First-principles data

Task: estimate the HSE06 hybrid DFT result for a sheet of CoO2.
Answer: maximum spin magnetic moment on a single atom 1.187 Bohr magnetons

Q: What does DFT (PBEsol) give for AlGaCO [R3m] (1 + 1 superlattice)?
A: The volume per atom is 11.9 Å^3/atom.

Task: estimate the DFT (PBEsol) result for InGaPAs [P-4m2] (2 + 2 superlattice).
Answer: Debye temperature Θ_D from the average sound velocity 309.4 K

Task: estimate the HSE06@PBE result for a 2D form of MoTe2 (two monolayers stacked with a 180° twist, tellurium over hollow sites).
Answer: calculated energy band gap 1.49 eV

Q: What does PET-OMAD-S (machine-learned potential) give for MoWGe2Si2 [P4mm, tetragonal] (1/1 superlattice)?
A: The bulk modulus B is 193 GPa.

Task: estimate the PBE+D3(BJ) result for SrLaGe4 [P6/mmm] (1 + 1 superlattice).
Answer: density of states within about 0.4 eV of the Fermi energy 0.489 states/eV per atom

Q: What does DFT (PBE) give for Ba2TaSnO6 [P4/mmm] (2 + 2 superlattice) (remark: doubtful: it includes the strain energy of another functional's geometry)?
A: The formation enthalpy is -2.49 eV per atom.

Task: estimate the GLLB-SC result for MgZnHgTe3 [Imm2, orthorhombic].
Answer: calculated energy band gap 1.38 eV

Task: estimate the DFT (PBE) result for TiN [P63/mmc].
Answer: crystallographic density D_x 5.355 g/cm^3, nearest-neighbor distance averaged over all atoms 2.127 Å, cell length a 2.941 Å, unit-cell parameter c 5.123 Å and average distance between Ti and its 6 nearest neighbours 2.127 Å
In the lab, TiN (cubic, Fm-3m) shows a density of 5.44 g/cm³ (theoretical (X-ray) density).

Q: What does PET-OMat-S (machine-learned potential) give for TiVCo4Sn2 [P4/nmm, tetragonal] (2/2 superlattice)?
A: The arithmetic mean of the Voigt and Reuss shear moduli is 80.90 GPa, the E_VRH is 208.5 GPa, the Poisson's ratio (Voigt–Reuss–Hill average) is 0.289, the polycrystalline P-wave velocity is 5.635 km/s, the polycrystalline transverse sound velocity is 3.072 km/s and the Debye temperature Θ_D from the average sound velocity is 424.8 K.

Task: estimate the DFT-LDA result for Cd2Sn2SSe2Te [Pmm2, orthorhombic] (4/4 superlattice).
Answer: formation enthalpy -0.38 eV per atom

Q: What does PBE+D3(BJ) give for a 2D form of CdI2 (2L, θ = 180°, I atop I)?
A: The electron affinity χ is 3.93 eV.